FeB-type TiSi in Pnma by DFT (PBEsol) → density of states within about 0.2 eV of the Fermi level 0.297 states/eV per atom
Zn₃GeS₂Se₂ in Cmmm, No. 65 by DFT (PBEsol) → density of states within about 0.2 eV of the Fermi level 0.126 states/eV per atom, shear modulus (Hill average) 43.22 GPa, Young's modulus (Hill average) 110.7 GPa, Poisson's ratio (Hill average) 0.280, longitudinal speed of sound in a polycrystal 4.978 km/s, transverse speed of sound in a polycrystal 2.750 km/s
Sn₂Ir in Fm3̄m, No. 225, (110)-plane biaxial strain: +0.75% by r2SCAN meta-GGA → density of states within about 0.2 eV of the Fermi level 0.406 states/eV per atom, mean Fermi velocity 7.944 10⁵ m/s, energy relative to the unstrained cell 0.753 meV/atom, mean in-plane stress, positive in tension 0.959 GPa
Ba2Zn7Al in P-4m2 by r2SCAN+D3(BJ) → density of states within about 0.2 eV of the Fermi level 0.573 states/eV per atom
NiIr2Cu3 in Pmmm by r2SCAN meta-GGA → density of states within about 0.2 eV of the Fermi level 0.895 states/eV per atom, shear modulus (Hill average) 80.60 GPa, Young's modulus (Hill average) 216.4 GPa, Poisson's ratio (Hill average) 0.343, longitudinal speed of sound in a polycrystal 4.871 km/s, transverse speed of sound in a polycrystal 2.383 km/s
GaIn₂Te₂S in P4mm, No. 99, P = 4 GPa by rev-vdW-DF2 → density of states within about 0.2 eV of the Fermi level 0.403 states/eV per atom
NiPd₃Mn₂ in C2/m, No. 12, uniaxial strain ∥ [010]: -2.4% by r2SCAN+SOC → density of states within about 0.2 eV of the Fermi level 0.567 states/eV per atom, largest spin moment on one atom 4.072 μB, largest orbital moment on one atom, in size 0.065 μB
VNb₈ in I4/mmm, No. 139, uniaxial ε_[001] = -2.4%, ε_⊥ = 0 by r2SCAN meta-GGA → density of states within about 0.2 eV of the Fermi level 1.383 states/eV per atom, energy relative to the unstrained cell 8.280 meV/atom, uniaxial stress, positive in tension -6.301 GPa
MgZnSiAl₂ in I4mm, No. 107, uniaxial strain ∥ [110]: +3% by r2SCAN meta-GGA → density of states within about 0.2 eV of the Fermi level 0.303 states/eV per atom, energy relative to the unstrained cell 3.197 meV/atom, uniaxial stress, positive in tension 2.010 GPa
ZnPd₂Y in P6₃/mmc, No. 194 by r2SCAN meta-GGA → density of states within about 0.2 eV of the Fermi level 0.436 states/eV per atom, energy relative to the Pmma structure -127.2 meV/atom
Mn2Fe3Al3 in Pmmm by DFT (PBEsol) (remark: doubtful: it relaxed to a cell whose proportions differ from the given one's by over 8%) → density of states within about 0.2 eV of the Fermi level 0.831 states/eV per atom, spin polarisation near the Fermi level -42.87 %, largest spin moment on one atom 2.425 μB
Sb2Se3 in R-3m, at 2 GPa by WC (remark: doubtful) → density of states within about 0.2 eV of the Fermi level 0.454 states/eV per atom
InFe₂Y₂ in Cmmm, No. 65, (010)-plane biaxial strain: +1.6% by HSE06 hybrid DFT → density of states within about 0.2 eV of the Fermi level 0.514 states/eV per atom, energy relative to the unstrained cell 5.088 meV/atom, mean in-plane stress, positive in tension 2.301 GPa
Pt₂TaS₃Se₃ in P3m1, No. 156 by vdW-DF3-opt1 → density of states within about 0.2 eV of the Fermi level 0.262 states/eV per atom
CuV₃ in Cmmm, No. 65 by MS-B86bl → density of states within about 0.2 eV of the Fermi level 0.922 states/eV per atom, mean Fermi velocity 3.228 10⁵ m/s
CuNpAsO in P4/nmm, No. 129 by DFT (PBEsol) → density of states within about 0.2 eV of the Fermi level 1.484 states/eV per atom, spin polarisation near the Fermi level 93.19 %, largest spin moment on one atom 2.762 μB